Within optB86b-vdW on r2SCAN geometries, dissolved Al in ZrB2 [P6/mmm] (rich limits set by the pure elements or spontaneous vacancies, ignoring other compounds) (remark: the same calculation in r2SCAN missed its lab check; may not be converged with the cell's size; this route is in doubt) is found to have a Q (V_Zr mechanism, equilibrium, Zr-rich, from the most stable site) of 12.04 eV and a Q (V_Zr mechanism, equilibrium, B-rich, from the most stable site) of 7.11 eV.
Within ωB97M-V without VV10//ωB97X-D3(BJ), gaseous Ni(C2H4)(CO) (name: carbonyl(ethylene)nickel) is found to have a dipole moment μ of 1.41 D.
Within r2SCAN + SOC, PtPb3Bi [P42/mnm, #136] (r2SCAN-relaxed structure) (remark: without dispersion, so weakly bound layers or chains may lie too far apart) is found to have an average Fermi velocity of 5.46 ×10⁵ m/s.
the Si-terminated IrSi(011) slab with Ni substituted at one Si site 2.7 Å below the surface (lattice constants ordered b < a < c) was studied in rev-vdW-DF2, where its vertical offset of Ni above the highest atoms of the clean substrate equals -2.64 Å, its off-site displacement of Ni equals 0.04 Å, its shortest Ni–Ir distance equals 2.43 Å, its shortest Ni–Si distance equals 2.68 Å, its Bader net atomic charge Q(Ni) equals 0.21 e and its maximum displacement of the host atoms equals 0.15 Å.
the reaction Ti(CH3CH(CH3)O)2* + H* → Ti(CH3CH(CH3)O)* + CH3CH(CH3)OH* on N/Ti-terminated TiN(100) was studied in harmonic transition-state theory on optB88-vdW//rev-vdW-DF2 (remark: the same calculation in rev-vdW-DF2 missed its lab check on barriers), where its log10 of the forward rate constant in s⁻¹ at 200 °C, per site at unit coverages equals -14.1, its log10 of the forward rate constant in s⁻¹ at 300 °C, per site at unit coverages equals -9.2, its log10 of the forward rate constant in s⁻¹ at 400 °C, per site at unit coverages equals -5.9 and its log10 of the site-normalized backward rate constant in s⁻¹ at unit coverages, 300 °C equals 10.9.
Within HSE06 ΔSCF on r2SCAN geometries, a Zn atom (with a share of the trapped electrons; neighbours O at 1.95, 2.04 and 2.04 Å; nearest metal Ga at 2.55 Å; 1.67 Å from the defect) at an O vacancy (charge 0; the missing O was bonded to 1 Ga and 2 Zn; nearest metals Ga at 1.5 Å, Zn at 1.7 Å, Zn at 2.8 Å, In at 3.1 Å and Ga at 3.6 Å) in low-density amorphous InGaZnO4 (4.75 g/cm³) (remark: not checked against measurements; a learned potential made the glass) is found to have a ΔBE(Zn 2p) relative to the Zn mean in the defect-free film of 0.01 eV.
The reaction RuEt(CO)2* + H2 → RuH(CO)2* + C2H6 (with further changes of bonds) on Si(100)-(2×1), with one H on each dimer atom, carrying the product of Si-H* + RuCpEt(CO)2 → Si-RuEt(CO)2* + CpH (simulation cell cross-section 1.18 nm²) was studied in HSE06-D3(BJ)//r2SCAN+rVV10 (remark: not checked against measurements; a lower path may exist), where its ETS − E(separated reactants) equals -0.05 eV.
Within PBE0-D3(BJ)//ωB97X-D3(BJ), gaseous PbI2 (name: lead diiodide) (remark: not checked against measurements; probably a little low, as the bonds to iodine come out too short) is found to have a VEA of 1.66 eV and an E(neutral) − E(anion) at the anion's equilibrium geometry of 1.95 eV.